CsLuO2 (R-3m) (using the CsLaO2 cell parameters) was studied in DFT (PBEsol), where its calculated lowest direct band-gap energy E_dir equals 2.447 eV.